compound & symmetry & theory & remark & result \\
\hline
Im-3m W(110) on Fd-3m Si(110) & - & r2SCAN+rVV10 & - & minimum distance across the interface d_min 2.42 Å; interfacial dipole shift 0.247 eV \\
orthorhombic RuB2 (110)/tetragonal Ba2ZrO4 (001) junction & - & r2SCAN+rVV10 & - & minimum distance across the interface d_min 1.34 Å; interfacial dipole shift 2.97 eV \\
Fm-3m Rh(111) on P-3m1 La2O3(0001) & - & r2SCAN+rVV10 & - & minimum distance across the interface d_min 2.11 Å; interfacial dipole shift 1.39 eV \\
P63mc AlN(11-20) on F-43m SiGe(110) & - & r2SCAN+rVV10 with HSE06 band edges & - & valence band discontinuity ΔE_v (positive if higher in AlN) -3.12 eV; conduction band discontinuity ΔE_c (positive if higher in AlN) 1.52 eV \\
cubic CoGa (110)/cubic C (110) junction & - & r2SCAN+rVV10 & - & minimum distance across the interface d_min 1.96 Å \\
In(101) on N-ended Ta2N(0001) (ε-Fe2N structure) & - & r2SCAN+rVV10 & - & work of separation W_sep 1.18 J m-2; adhesion work (no more than twice the surface energy of the metal) 1.03 J m-2; angle of contact 0 degrees; interlayer distance at the interface 2.10 Å \\
cubic NaCl (100)/cubic GaSb (100) heterostructure & - & r2SCAN+rVV10 with HSE06 band edges & - & valence band discontinuity ΔE_v (positive if higher in NaCl) -3.81 eV; conduction band discontinuity ΔE_c (positive if higher in NaCl) 2.26 eV \\
rhombohedral Al6Ge5 (10-11)/orthorhombic Ta3N5 (001) heterostructure & - & r2SCAN+rVV10 with HSE06 band edges & - & valence band discontinuity ΔE_v (positive if higher in Al6Ge5) 2.03 eV; conduction band discontinuity ΔE_c (positive if higher in Al6Ge5) 0.597 eV \\
cubic SnTe (100)/tetragonal BaZrN2 (001) junction & - & r2SCAN+rVV10 & - & work of separation W_sep 0.734 J m-2; minimum distance across the interface d_min 2.07 Å; interfacial dipole shift 1.88 eV \\
tetragonal InGaP2 (100) [zincblende (110)]/tetragonal CuInSe2 (110) heterostructure & - & r2SCAN+rVV10 with HSE06 band edges & - & valence band discontinuity ΔE_v (positive if higher in InGaP2) -0.165 eV; conduction band discontinuity ΔE_c (positive if higher in InGaP2) 0.874 eV \\
orthorhombic BaAu2P4 (001)/hexagonal CdSe (10-10) junction & - & r2SCAN+rVV10 & - & minimum distance across the interface d_min 2.31 Å \\
C2/m AlNbO4(110) on Ama2 Sr2SnS4(100) & - & r2SCAN+rVV10 & - & work of separation W_sep 1.06 J m-2; minimum distance across the interface d_min 2.50 Å; interfacial dipole shift 1.22 eV \\
hexagonal Mo2GaC (0001)/orthorhombic SiS2 (100) junction & - & r2SCAN+rVV10 & - & minimum distance across the interface d_min 2.35 Å; interfacial dipole shift -0.538 eV \\
I41/amd Sn(101) on P-6m2 WN(0001) & - & r2SCAN+rVV10 & - & work of separation W_sep 3.32 J m-2; minimum distance across the interface d_min 2.81 Å; contact potential difference (CPD) -0.813 eV \\
SnSe on SnS2 & - & r2SCAN+rVV10 with HSE06 band edges & unreliable, as it has next to no gap & conduction band discontinuity ΔE_c (positive if higher in SnSe) 1.08 eV \\
vertical PtTeSe/Mo0.75W0.25Se2 heterostructure of monolayers & - & HSE06 with r2SCAN's spin-orbit shift & - & calculated bandgap of Mo0.75W0.25Se2 1.78 eV; calculated bandgap of PtTeSe 1.13 eV \\
tetragonal Zr9S2 (001)/cubic Li3Sb (100) junction & - & r2SCAN+rVV10 & - & minimum distance across the interface d_min 2.77 Å; interfacial dipole shift 2.11 eV \\
monoclinic MoO2 (10-1) on rhombohedral InBO3 (10-11) & - & r2SCAN+rVV10 with HSE06 band edges & this method failed a lab check: a barrier's change between two metals on one substrate & n-type Schottky barrier height 1.36 eV; p-type Schottky barrier height 3.40 eV \\
Y2Zn2Te & R-3m & DFT (r2SCAN) & - & volume per atom 24.2 Å3/atom \\
ε-GaSe (0001)/cubic Si (111) junction, lattice match 2 & - & r2SCAN+rVV10 & - & minimum distance across the interface d_min 2.72 Å \\
Cu(Ni) alloy at 500 K & - & DFT (r2SCAN) & - & Gibbs energy of GB segregation -0.033 eV; segregation energy at the most favorable site -0.027 eV; volume change per solute atom -1.34 Å³ \\
R-3m GeSb2Te4(0001) on P3121 BaZnO2(0001) & - & r2SCAN+rVV10 with HSE06 band edges & - & valence band discontinuity ΔE_v (positive if higher in GeSb2Te4) 1.80 eV; conduction band discontinuity ΔE_c (positive if higher in GeSb2Te4) -1.95 eV \\
orthorhombic GeS (100)/monoclinic La2Si2O7 (001) junction & - & r2SCAN+rVV10 & - & work of separation W_sep 0.602 J m-2; minimum distance across the interface d_min 1.96 Å; interfacial dipole shift 1.39 eV \\
rock-salt NaI (110)/cubic ZnS (110) junction & - & r2SCAN+rVV10 & - & work of separation W_sep 0.363 J m-2; minimum distance across the interface d_min 2.68 Å; interfacial dipole shift -1.14 eV \\